DFT results

r2SCAN+rVV10 with HSE06 band edges run on Cu2CdSnS4(001) [I-42m] with an AlP(100) [F-43m] overlayer finished: valence offset (film less substrate) = 0.622 eV, conduction offset (film less substrate) = 1.82 eV
r2SCAN+rVV10 run on Th3N4(0001) [R-3m]/GaAs(111)B [F-43m] stack finished: work of separation = 1.30 J/m², shortest distance across = 1.84 Å, interface dipole = -0.748 eV
r2SCAN+rVV10 with HSE06 band edges run on Co2AlSi2(01-11) [P-3m1]/CrN(100) [Fm-3m] (remark: this method failed a lab check: a barrier's change between two metals on one substrate) finished: electron barrier = 0.370 eV, hole barrier = 1.25 eV
r²SCAN run on Tm6Fe2Al (Immm) (remark: 4f moments left out) finished: magnetic moment = 0.28 μB/atom
r2SCAN+rVV10 run on Li(111) [Im-3m]/MoO2(100) [P21/c] stack, lattice match 4 finished: work of separation = 2.84 J/m², shortest distance across = 1.83 Å, contact potential = -1.40 eV
a dielectric-dependent hybrid + SOC run on SrZr0.5Sn0.5O3/LaSc0.25Y0.75O3 on BaSnO3(001) finished: hole barrier from the first layer into the second = -0.519 eV, computed first layer's gap = 6.46 eV, computed second layer's gap = 6.69 eV
r2SCAN+rVV10 with HSE06 band edges run on Si3N4(0001) [P63/m] with a Bi2Te3(0001) [R-3m] overlayer finished: valence offset (film less substrate) = -0.230 eV, conduction offset (film less substrate) = -5.76 eV
r2SCAN+rVV10 run on In(101) on B2O3(01−11) (trigonal boria structure) finished: spacing = 3.03 Å
r2SCAN+rVV10 with HSE06 band edges run on 2D heterostructure TiNBr/SnS2 (remark: this method failed a lab check: barrier for holes) finished: hole barrier from the lower sheet into the upper = -0.437 eV
r2SCAN+rVV10 run on Fm-3m Pd(111) on P-6m2 GaSe(0001), fit 2 finished: shortest distance across = 2.40 Å, interface dipole = 0.664 eV
a dielectric-dependent hybrid + SOC run on β-Al1.25Ga0.75O3–β-Al0.25Ga1.75O3 heterointerface on a (−201) β-Al0.25Ga1.75O3 substrate finished: electron barrier from the first layer into the second = -0.874 eV, computed first layer's gap = 6.44 eV, computed second layer's gap = 5.31 eV
r2SCAN+rVV10 run on Ni2B(101) [I4/mcm]/MoP(10-10) [P-6m2] stack finished: work of separation = 3.55 J/m², shortest distance across = 1.98 Å, contact potential = -0.393 eV
r2SCAN+rVV10 with HSE06 band edges run on P(010) [Cmce] with a NaF(100) [Fm-3m] overlayer finished: valence offset (film less substrate) = -3.91 eV, conduction offset (film less substrate) = 4.53 eV
r2SCAN+rVV10 run on Fm-3m Pt(111) on I4/mmm Ca4Sb2O(001) finished: shortest distance across = 2.68 Å, interface dipole = 2.63 eV
r2SCAN+rVV10 run on Cu3Ge(100) [Pmmn]/YNi2(111) [Fd-3m] stack finished: work of separation = 3.05 J/m², shortest distance across = 2.38 Å
an optimally tuned hybrid run on CaC2O4 (Pmna) finished: computed band gap = 7.37 eV